Computed values

We ran DFT-PBEsol on Al-substituted rutile TiO₂ (16-f.u. supercell, 4 Al_Ti, 2 oxygen vacancies) (most stable of the configurations tested, unstressed) (remark: not checked against measurements) and found that its energy relative to 0.75 rutile TiO2 + 0.125 corundum Al2O3 is 146.0 meV per formula unit.

When rutile-phase TiO₂ containing 2 Al in place of Ti and 1 vacant O site per 8 formula units (most stable of the configurations tested, unstressed) is calculated with DFT (LDA) (remark: not checked against measurements; a lower form of the rutile cell exists), the energy relative to 0.75 rutile TiO2 + 0.125 corundum Al2O3 is 235.2 meV per formula unit.